compound  symmetry  functional  result
SrLuCuTe3  Cmcm, #63  PBE  atomic volume 29 Å3/atom
Na6PdI8  I4/mmm, #139  PBEsol+DMFT at 600 K, paramagnetic  largest equal-time local moment along one axis in DMFT 0.74 μB; maximum persistent local moment μ_loc (one Cartesian component, paramagnetic DMFT) 0.0 μB; DMFT band gap in the paramagnetic phase 1.2 eV